First-principles data

Q: What does DFT-r2SCAN give for the (11-20) face of BaAuGa2 intermetallic (R-3m, rhombohedral) (8.8 Å film)?
A: The surface energy is 0.64 J/m².

Task: estimate the DFT-r2SCAN result for the (100) face of YbRu2Si2 (ytterbium ruthenium silicide) (I4/mmm, tetragonal) (6.2 Å film).
Answer: surface energy 2.21 J/m²